[ωB97M-V//ωB97X-D3(BJ)] appearance of Cl⁺ from gaseous VOCl under electron impact (co-products: VO + 2 e⁻) (remark: not checked against measurements): thermochemical threshold energy at 0 K = 17.51 eV
[transition-state theory on optB88-vdW//r²SCAN+rVV10] clean W(110) surface, reaction Mo(NtBu)2(NMe2)2 → Mo(NtBu)2(NMe2)* + NMe2* (Mo(NtBu)2(NMe2)2 = bis(tert-butylimido)bis(dimethylamido)molybdenum) at a full inhibitor layer of acetic acid (bound by AcOH → C2H3O2* + ½ H2; 7.4 per nm²), less one molecule per cell,, at a gas pressure of 10 Pa, in a 1.48 nm² simulation cell (remark: not checked against measurements; from a constrained structure, not a true saddle; the inhibitors move aside, over an unknown barrier; with estimated vibrations): Arrhenius activation energy of the reaction from the adsorbed state (250 °C) = 4.66 eV, log10 of the rate constant of the reaction from the adsorbed state in s⁻¹ (250 °C) = -35.7, log10 of the reaction probability per collision (250 °C) = -48.6
[r²SCAN+rVV10] bare Mo(110), reaction HfCp(NMe2)3 → Hf(C5H5)(NMe2)2* + NMe2* (HfCp(NMe2)3 = (cyclopentadienyl)tris(dimethylamido)hafnium), 1.12 nm² cell (remark: crowded by its periodic images): Hf-N distance at the transition state (a bond that the reaction breaks) = 2.82 Å, lower bound on the transition state's imaginary frequency = 65 cm-1
[transition-state theory on HSE06-D3(BJ)//r²SCAN+rVV10] a-HfO2 slab with 6.7 surface OH per nm², reaction O-H* + Ru(EtCp)2 → O-Ru(EtCp)* + EtCpH (Ru(EtCp)2 = bis(ethylcyclopentadienyl)ruthenium) at a full inhibitor layer of trimethoxy(propyl)silane (bound by Si(nPr)(OMe)3 + H* → SiC5H13O2* + CH4O; 2.5 per nm²), at a gas pressure of 10 Pa, in a 1.19 nm² simulation cell (remark: not checked against measurements; from a constrained structure, not a true saddle; one patch of a glass that a learned potential made; the final products' energy is unknown; with estimated vibrations): log10 of the net rate per site in s⁻¹, ignoring competing reactions (150 °C) = -53.6, log10 of the net rate per site in s⁻¹, ignoring competing reactions (250 °C) = -43.7, log10 of the net rate per site in s⁻¹, ignoring competing reactions (350 °C) = -37.0
[HSE06 on r²SCAN geometries] amorphous indium gallium oxide with an atomic In:Ga ratio of 1:1, Ga atom (bonded to 4 O; 2.80 Å from the defect) at interstitial H (charge -1; as a hydroxyl; nearest metals In at 2.4 Å, In at 2.5 Å, Ga at 2.8 Å, In at 2.9 Å and In at 3.0 Å) (remark: such values missed their lab check; a learned potential made the glass; it may ionize in a larger cell; metals trap two of the electrons, and in HSE06 such forms are almost never as stable as charge +1; includes a lasting rearrangement of the glass): quadrupole coupling C_Q of ⁷¹Ga = -12.9 MHz
[harmonic transition-state theory on RPBE//rev-vdW-DF2] conversion of Al(CH3CH(CH2)CH3)3* and CoCl2* into Al(CH3CH(CH2)CH3)3Cl* and CoCl* on aluminum/cobalt-terminated CoAl(110) (remark: the program warned about an electronic state; may include the slab's own magnetism; only an estimate, as no saddle converged): log10 of the backward rate constant in s⁻¹ (300 °C, per site at unit coverages) = 6.9
[a collision-limit estimate on PBE0-D3(BJ)] the gas-phase reaction SiMe3(OtBu) → SiMe2(OtBu) + Me (remark: not checked against measurements): log10 of an upper bound on the high-pressure rate constant in s⁻¹ (200 °C) = -22.3, log10 of an upper bound on the high-pressure rate constant in s⁻¹ (300 °C) = -15.1, log10 of an upper bound on the high-pressure rate constant in s⁻¹ (400 °C) = -10.1
[ωB97X-D3(BJ)] gaseous LaO(OH)⁻, doublet, anion of: hydroxooxolanthanum: zero-point energy = 0.373 eV
[scalar-relativistic r²SCAN] pair of neutral Lu and Bi atoms in vacuum, lowest unrestricted SCF solution located: net number of unpaired spins (1.6 Å apart) = 0.00, net number of unpaired spins (1.8 Å apart) = 0.00, net number of unpaired spins (2 Å apart) = 0.00, net number of unpaired spins (2.2 Å apart) = 0.00, net number of unpaired spins (2.4 Å apart) = 0.00, net number of unpaired spins (2.6 Å apart) = 0.00
[r²SCAN] zirconium (space group #194), Si dissolved (remark: this method missed its lab check): equilibrium activation energy of diffusion as an interstitial, from its most stable site = 1.79 eV
[r²SCAN+rVV10] polar o-Hf0.5Zr0.5O2 with 6.25% of the cations replaced by Al and 1.56% of the O sites left vacant as compensation, uniform switching with polar-spacer interchange, (111) film, ε_biax = -1%, one quasirandom Hf15Zr15Al2O63 cell (remark: this method missed its lab check; real films switch at far lower fields): intrinsic coercive field from the path's steepest slope (forward) = 7.2 MV/cm, intrinsic coercive field from the path's steepest slope (backward) = 5.1 MV/cm
[LAK ΔSCF on r²SCAN geometries] amorphous mixed oxide of indium, gallium and zinc in the atomic proportions 1:3:2, O atom (of a hydroxyl; neighbours Zn at 2.01 Å (which has 4 O), Ga at 2.03 Å (4 O); H at 0.984 Å; 0.98 Å from the defect) at interstitial H (charge -1; as a hydroxyl; nearest metals Zn at 2.6 Å, Ga at 2.6 Å, Ga at 2.7 Å, In at 3.3 Å and In at 3.3 Å) (remark: a learned potential made the glass; metals trap two of the electrons, and in HSE06 such forms are almost never as stable as charge +1; without the cell's charged background, about 0.2 eV higher per unit of positive charge): core-level O 1s binding-energy shift (relative to its element's mean in the defect-free film) = 1.03 eV
[rev-vdW-DF2] platinum ad-atom on a single freestanding sheet of 2H-phase MoS2 (remark: not checked against measurements): binding energy of the free neutral atom to the sheet (positive if bound) = 3.09 eV
[vdW-DF-cx] CsCl-type NiAl(110) / one sheet of graphene / CsCl-type NiAl(110) junction, listed from the bottom up, matched at 8:18:8 surface cells, strained by up to 1.4%, close-packed rows parallel, taking the sheet's zigzag rows (remark: the same calculation in r2SCAN missed its lab check; an idealized interface; a lower structure may exist): work of adhesion (between the graphene and the upper NiAl) = 0.39 J/m²
[rev-vdW-DF2 in Quantum ESPRESSO on VASP's geometries] a bilayer of MoSSe (Se-Mo-S from the bottom) on MoSe2 midway between AbA BcB and AbA CaC stacking, sites lettered from the bottom, anions in capitals, strained to a common lattice (remark: not checked against measurements; sensitive to the choice of valence shells): energy relative to AbA BcB stacking = 13.17 meV per unit cell
[ωB97M-V//ωB97X-D3(BJ)] gaseous BF(OH2), name: aquafluoroboron: B 2s share of the extra electron's orbital in the fragmented anion = 36 %, B 2p share of the extra electron's orbital in the fragmented anion = 23 %, O 2p share of the extra electron's orbital in the fragmented anion = 14 %, F 2p share of the extra electron's orbital in the fragmented anion = 7 %, share of the extra electron's orbital in the fragmented anion that lies outside the free atoms' occupied shells = 19 %, root-mean-square radius of the extra electron's orbital in the fragmented anion = 2.0 Å
[transition-state theory on rev-vdW-DF2//r²SCAN+rVV10] clean Ru(0001) surface, reaction Hf(NMe2)4 → Hf(NMe2)3* + NMe2* (Hf(NMe2)4 = tetrakis(dimethylamido)hafnium) at a full inhibitor layer of 1,2,4-triazole (bound by triazole → C2H3N3*; 3.8 per nm²), at a gas pressure of 10 Pa, in a 1.57 nm² simulation cell (remark: not checked against measurements; an unconfirmed saddle; the inhibitors move aside, over an unknown barrier; the product can fall back, so it assumes a further step that takes 1 s; with estimated vibrations): log10 of the net rate per site in s⁻¹, ignoring competing reactions (150 °C) = -23.4, log10 of the net rate per site in s⁻¹, ignoring competing reactions (250 °C) = -22.8, log10 of the net rate per site in s⁻¹, ignoring competing reactions (350 °C) = -22.3
[HSE] 4H-SiC (space group P63mc), As on Si's site next to interstitial C, 4H polytype, charge 0, spin 1/2, on the hexagonal site of Si, about Cs symmetry, nucleus: As with 4 C at 1.77 to 1.93 Å, part of the defect, 1.77 Å from the atom with the most spin (remark: the isotropic part lacks core polarization; in a test radical the isotropic part was over 25% off the all-electron value): principal ⁷⁵As hyperfine value (smallest in size) = -58.6 MHz, principal ⁷⁵As hyperfine value (middle in size) = -60.4 MHz, principal ⁷⁵As hyperfine value (largest in size) = -74.3 MHz
[GGA-PBEsol] single Cu adatom at a B-type step on Cu(111) with 50% Ta in the edge row, at every other site (remark: the same calculation in r2SCAN+rVV10 missed its lab check on metal adatoms; the adatom is metastable, as it's lower once it enters or rearranges the surface; the added element's arrangement is assumed): adsorption energy at the step's foot, from the free atom (negative if bound) = -3.997 eV
[LAK on r²SCAN geometries] amorphous-phase InGaZnO4, In atom (bonded to 6 O; 3.63 Å from the defect) at an O vacancy holding one H (charge -1; as H on metal; the missing O was bonded to 1 In and 3 Ga; nearest metals Ga at 2.0 Å, Ga at 2.2 Å, Ga at 2.5 Å, In at 2.5 Å and In at 2.9 Å) (remark: such values missed their lab check, which had only other elements; a learned potential made the glass; metals trap two of the electrons, and in HSE06 such forms are almost never as stable as charge +1): quadrupole coupling C_Q of ¹¹⁵In = 225 MHz
[RPBE//rev-vdW-DF2] the reaction Mo(NH3)(OH)* → Mo(NH2)(OH)* + H* on Mo/N-terminated β-Mo2N(001): activation barrier from the adsorbed reactant = 0.78 eV
[ωB97M-V//ωB97X-D3(BJ)] gas-phase dissociation Co(CO)(NO)(SMe2)⁻ → Co(NO)(SMe2)⁻ + CO (remark: not checked against measurements; spin-contaminated): dissociation energy at 0 K = 1.78 eV
[RPBE on r²SCAN geometries] clean Si0.5Ge0.5(100) with the p(2×2) buckled-dimer reconstruction, recoil ejection of Si from the surface, kick 50° from the outward normal at a random open azimuth to the Si atom, which has 3 Si-Ge bonds to the surface and lies 0.88 Å below the highest atom, 1.22 nm² cell at 0 K (remark: not checked against measurements): frozen-atom removal energy (to take neutral Si far away with every atom frozen) = 5.18 eV
[ωB97M-V//PBE0-D3(BJ)] the gas-phase reaction Si(tBu)(NMe2)3 → Si(NMe2)3 + tBu: bond dissociation enthalpy at 298 K = 342.1 kJ/mol, Gibbs energy of reaction at 298 K and 1 bar = 274 kJ/mol, Gibbs energy of reaction at 500 K and 1 bar = 229 kJ/mol, Gibbs energy of reaction at 700 K and 1 bar = 185 kJ/mol
[LC-ωPBE-D3(BJ)/SMD//B3LYP-D4 with no outer waters] aqueous conversion of [AsO2(HO2)2]⁻ (distorted tetrahedral, singlet, ligand bound by 2 O, protonated at O ×2) to [As(HO2)2(OH)4]⁻ (octahedral, singlet, ligand bound by 2 O, protonated at O ×2), balanced by liquid water; ligand, in any protonation state: peroxide (remark: not checked against measurements): standard Gibbs energy change at 25 °C = 11.2 kJ/mol
[HSE06 on r²SCAN+rVV10 geometries] Sc,F-codoped t-HfO2 (P42/nmc) with 6.25% Sc on the cation sublattice and 3.12% F on the anion sublattice, fully relaxed, single Hf30Sc2O62F2 SQS (remark: not checked against measurements): highest filled level relative to the polar Pca21 phase's (aligned at the anions) = -0.14 eV, lowest empty level relative to the polar Pca21 phase's (aligned at the anions) = 0.13 eV
[HSE06 ΔSCF on r²SCAN+rVV10 geometries] adsorbate-free Si(100) with buckled Si-Si dimers in a p(2×2) arrangement, Cl atom (bonded to Si of the surface) of reacted SiHCl3 (split into Cl2HSi (on Si) and Cl (on Si)), adsorbed at a surface density of 0.85 × 10¹⁴ per cm² (remark: its lab check passed, but had no case like this; other products may be lower): core-level Cl 2p3/2 binding energy (from the vacuum level of the adsorbate-free surface, calibrated to one measured line) = 204.00 eV
[HSE] magnesium oxide (space group #225), oxygen self-interstitial, charge -1, spin 1/2, about D3d symmetry, nucleus: O with 3 Mg at 1.85 Å and 1 O at 1.88 Å, part of the defect and with the most spin, mean of 2 alike (remark: this charge is never the stable one): isotropic ¹⁷O hyperfine coupling a = -134 MHz, axial ¹⁷O hyperfine coupling b (A∥ = a + 2b) = -78.9 MHz, quadrupole coupling eQVzz/h of ¹⁷O = -7.09 MHz, field-gradient asymmetry η = 0.00, net spin on the atom (in its Voronoi cell) = 0.469 electrons, net s spin on the atom (in its PAW sphere) = 0.019 electrons
[rev-vdW-DF2//r²SCAN+rVV10] O/RuAl(110) with 4.0 O atoms nm⁻² adsorbed on the originally clean surface, reaction H2O(g) → O(surface) + H2(g), cell area 1.00 nm² (remark: r2SCAN+rVV10 missed its lab check; r2SCAN+rVV10's magnetism here may be an artefact; this coverage is unstable against its neighbours, or a lower structure was missed): mean reaction energy (from zero up to this coverage) = -0.73 eV
[r²SCAN] magnesium aluminate spinel, iron-for-magnesium substitution: Bader charge of the Fe atom (defect charge +2) = 1.85 e, Bader charge of the Fe atom (defect charge +1) = 1.81 e, Bader charge of the Fe atom (defect charge 0) = 1.39 e, Bader charge of the Fe atom (defect charge -1) = 0.78 e
[PW6B95-D3(BJ)//ωB97X-D3(BJ)] product complex of the gas-phase reaction Si(CH3)2(N(CH3)2)2 + Si(OH)2(OSiH3)2 → Si(CH3)2(N(CH3)2)(OSi(OH)(OSiH3)2) + HN(CH3)2, singlet; second reactant: a molecular model of a geminal silanol; surface modeled: silica (remark: not checked against measurements): enthalpy at 298 K relative to the separated reactants = -129.1 kJ/mol
[harmonic transition-state theory on RPBE//rev-vdW-DF2] reaction Rh(cyclo[CCHCHCHCH])(C2H4)2* → Rh(C2H4)2* + cyclo[CCHCHCHCH]* on Si-terminated MnP-type RhSi(011) (axes b < a < c) (remark: the saddle has no imaginary mode on a rigid slab; the barrier may be too low, as DFT didn't follow the whole path): log10 of the forward rate constant in s⁻¹ (200 °C) = 2.9, log10 of the forward rate constant in s⁻¹ (300 °C) = 4.5, log10 of the forward rate constant in s⁻¹ (400 °C) = 5.7, log10 of the backward rate constant in s⁻¹ (300 °C, per site at unit coverages) = -0.6